Computed values

Q: What does r²SCAN+U give for BaLa₃Mn₄O₁₂ [Im3̄m, cubic]?
A: The Ba 5d projected DOS at the Fermi level (states/eV per Ba atom) is 0.002, the La 5d projected DOS at the Fermi level (states/eV per La atom) is 0.002, the La 4f projected DOS at the Fermi level (states/eV per La atom) is 0.001, the Mn 3d projected DOS at the Fermi level (states/eV per Mn atom) is 0.21 and the O 2p projected DOS at the Fermi level (states/eV per O atom) is 0.052.

Task: estimate the r²SCAN+rVV10 result for La₄SnSiTe₂ [P2/m, monoclinic].
Answer: La 5d projected DOS at the Fermi level (states/eV per La atom) 0.12, La 4f projected DOS at the Fermi level (states/eV per La atom) 0.024, Sn 5s projected DOS at the Fermi level (states/eV per Sn atom) 0.00, Sn 5p projected DOS at the Fermi level (states/eV per Sn atom) 0.24, Si 3p projected DOS at the Fermi level (states/eV per Si atom) 0.13 and Te 5s projected DOS at the Fermi level (states/eV per Te atom) 0.00

Q: What does r2SCAN give for ScMnPd₂ [P4/mmm, tetragonal]?
A: The Sc 3d projected DOS at the Fermi level (states/eV per Sc atom) is 0.49, the Mn 3d projected DOS at the Fermi level (states/eV per Mn atom) is 0.37 and the Pd 4d projected DOS at the Fermi level (states/eV per Pd atom) is 0.22.

Q: What does r2SCAN give for PuOs₃B₂ [P6/mmm, hexagonal]?
A: The Pu 6d projected DOS at the Fermi level (states/eV per Pu atom) is 0.27, the Pu 5f projected DOS at the Fermi level (states/eV per Pu atom) is 1.23, the Os 5d projected DOS at the Fermi level (states/eV per Os atom) is 0.64 and the B 2p projected DOS at the Fermi level (states/eV per B atom) is 0.087.

Task: estimate the r2SCAN result for Sc₂Mn₁₂Si₇ [P6̄, hexagonal].
Answer: Sc 3d projected DOS at the Fermi level (states/eV per Sc atom) 0.31, Mn 3d projected DOS at the Fermi level (states/eV per Mn atom) 0.44 and Si 3p projected DOS at the Fermi level (states/eV per Si atom) 0.14

Task: estimate the r2SCAN result for BaPdAl₃ [Cmcm, orthorhombic].
Answer: Ba 5d projected DOS at the Fermi level (states/eV per Ba atom) 0.43, Pd 4d projected DOS at the Fermi level (states/eV per Pd atom) 0.16 and Al 3p projected DOS at the Fermi level (states/eV per Al atom) 0.33

Task: estimate the r2SCAN result for TbRhIn [P6̄2m, hexagonal].
Answer: Tb 5d projected DOS at the Fermi level (states/eV per Tb atom) 0.64, Rh 4d projected DOS at the Fermi level (states/eV per Rh atom) 0.43, In 5s projected DOS at the Fermi level (states/eV per In atom) 0.038 and In 5p projected DOS at the Fermi level (states/eV per In atom) 0.55

Task: estimate the r2SCAN result for Ti₄Ni₂Ga₅ [P2/m, monoclinic].
Answer: Ti 3d projected DOS at the Fermi level (states/eV per Ti atom) 0.67, Ni 3d projected DOS at the Fermi level (states/eV per Ni atom) 0.41, Ga 4s projected DOS at the Fermi level (states/eV per Ga atom) 0.022 and Ga 4p projected DOS at the Fermi level (states/eV per Ga atom) 0.16

Task: estimate the r2SCAN result for DyNi₄B [P6/mmm, hexagonal].
Answer: Dy 5d projected DOS at the Fermi level (states/eV per Dy atom) 0.28, Ni 3d projected DOS at the Fermi level (states/eV per Ni atom) 0.34 and B 2p projected DOS at the Fermi level (states/eV per B atom) 0.22

Task: estimate the r2SCAN result for Pd₈Bi₂P [Immm, orthorhombic].
Answer: Pd 4d projected DOS at the Fermi level (states/eV per Pd atom) 0.26, Bi 6s projected DOS at the Fermi level (states/eV per Bi atom) 0.10, Bi 6p projected DOS at the Fermi level (states/eV per Bi atom) 0.45 and P 3p projected DOS at the Fermi level (states/eV per P atom) 0.27

Q: What does r2SCAN give for YAlSi [I4₁md, tetragonal]?
A: The Y 4d projected DOS at the Fermi level (states/eV per Y atom) is 0.11, the Al 3p projected DOS at the Fermi level (states/eV per Al atom) is 0.038 and the Si 3p projected DOS at the Fermi level (states/eV per Si atom) is 0.029.

Task: estimate the r2SCAN result for MoFePt₆ [P4/mmm, tetragonal].
Answer: Mo 4d projected DOS at the Fermi level (states/eV per Mo atom) 1.74, Fe 3d projected DOS at the Fermi level (states/eV per Fe atom) 1.01 and Pt 5d projected DOS at the Fermi level (states/eV per Pt atom) 0.54